r²SCAN run on Ba6Se3Te2S (C2/m) finished: average volume per atom = 38.5 Å³ per atom